Calculated properties

Within HSE06 with spin–orbit coupling, electrons in AlGa3P4 (I-42m, no. 121) is found to have a maximum S²σ/τ at 300 K of 13 ×10¹⁰ W/(m K² s), a maximum S²σ/τ at 600 K of 37 ×10¹⁰ W/(m K² s) and a maximum S²σ/τ at 900 K of 79 ×10¹⁰ W/(m K² s).
VNbSr2O6 (I4/m, no. 87) was studied in r²SCAN+U, where its minimum Nb–O interatomic distance equals 1.98 Å, its minimum V–O interatomic distance equals 1.98 Å and its minimum Sr–O interatomic distance equals 2.63 Å.